{"compound": "Al on Si's site with added H near the interface of nitrided SiO2 on 4H-SiC(11-20)", "system": "depth 2.1 Å in 4H-SiC, interface 1", "method": "HSE06 hybrid DFT", "remark": "one site in one model; the passivant doesn't stay bonded at the defect; its depth differs with its charge; this method missed its lab check", "isotropic H-1 hyperfine coupling of the atom with the most spin (charge state -1) [MHz]": 1232.9}